| formula | case | method | remark | result |
|---|---|---|---|---|
| low-density amorphous InGaZnO4 (5.24 g/cm³) | O atom (bonded to 1 In, 1 Ga and 1 Zn; 2.82 Å from the defect) at an O vacancy (charge +2; the missing O was bonded to 1 In, 1 Ga and 1 Zn; nearest metals In at 2.5 Å, Zn at 2.7 Å, Ga at 2.8 Å, Zn at 3.0 Å and In at 3.1 Å) | HSE06 on r2SCAN geometries | such values missed their lab check; a learned potential made the glass | C_Q(¹⁷O) 5.65 MHz |
| amorphous indium zinc oxide with an atomic In:Zn ratio of 1:1 | O atom (bonded to 3 In and 2 Zn at 2.16 to 2.40 Å), defect-free, quenched sample 4 | r2SCAN | such values missed their lab check; a learned potential made the glass; the sign means little, as η is near 1 | C_Q(¹⁷O) -1.72 MHz; asymmetry parameter η of the electric field gradient tensor 0.90 |